DFT results

[RPBE-D3//r2SCAN+rVV10] atomic N adsorbed on hydroxylated monoclinic HfO2(-111), with 2.3 terminal OH, 2.3 bridging OH and 2.3 H2O per nm², coverage 0.76 per nm², reacted: NOH2 (with H2O from the surface, on Hf) (remark: not checked against measurements; other products may be lower): reactive adsorption energy E_ads vs. gas-phase adsorbate (more negative = stronger binding) = -2.15 eV